amorphous-phase HfO2, θ(F) = 6.7 nm⁻², top Hf atom (originally bonded to 5 F and 1 O) carrying 1 PMe3, periodic surface cell, 1.19 nm² in area | r²SCAN+rVV10 (remark: a state may be metastable; one patch of a glass that a learned potential made; the surface is metastable, as it has a lower form) | atoms-in-molecules (AIM) Bader charge of Hf 2.73 e | total Bader charge of the ligands 0.23 e | outward movement of the Hf atom -0.46 angstrom | smallest bond length linking the hafnium atom to the surface 2.01 angstrom | number of surface bonds retained by the Hf atom 7
fluorine-terminated m-HfO2(-111) with a F surface density of 18.3 nm⁻², top Hf atom (originally bonded to already come out onto the surface, 6.3 Å from its site, and has 6 F) carrying 1 hfac (the surface has 1 F fewer), 1.31 nm² supercell with the surface rebuilt | r²SCAN+rVV10 (remark: the surface has many rebuilt forms, and lower ones may exist; the surface is metastable, as it has a lower form) | atoms-in-molecules (AIM) Bader charge of Hf 2.85 e | total Bader charge of the ligands -0.61 e | outward movement of the Hf atom -0.63 angstrom | smallest bond length linking the hafnium atom to the surface 2.07 angstrom | number of surface bonds retained by the Hf atom 4
amorphous HfF4, top Hf atom (originally bonded to 6 F) carrying 2 CO, periodic surface cell, 1.39 nm² in area | r²SCAN+rVV10 (remark: a state may be metastable; one site of one small amorphous model) | atoms-in-molecules (AIM) Bader charge of Hf 2.87 e | total Bader charge of the ligands 0.10 e | outward movement of the Hf atom -0.06 angstrom | smallest bond length linking the hafnium atom to the surface 2.11 angstrom | number of surface bonds retained by the Hf atom 4